DFT results

r2SCAN+rVV10 shifted to the HSE06 gap predicts that NH4ScF4 (#62) has an a-axis refractive index at 589 nm of 1.45, a b-axis refractive index at 589 nm of 1.44 and a refractive index along the c axis at 589 nm of 1.42.
r2SCAN+U shifted to the HSE06 gap predicts that MgMn4O8 (#12) has a 589 nm index of refraction with vibration direction approximately normal to (100) of 2.26, a 589 nm refractive index for polarization 10° off the c-axis of 2.49 and a b-axis refractive index at 589 nm of 2.64.
r2SCAN shifted to the HSE06 gap gives Rb2ZrF6 (Cmcm) an a-axis refractive index at 589 nm of 1.53, a b-axis refractive index at 589 nm of 1.52 and a refractive index along the c axis at 589 nm of 1.51.
r2SCAN shifted to the HSE06 gap predicts that La2CrO2Se2 (#2) has a refractive index at 589 nm for light polarized at 41° to b of 2.47, a 589 nm refractive index for polarization 45° off the c-axis of 2.73 and a refractive index at 589 nm in a direction 30° from the a axis of 2.98.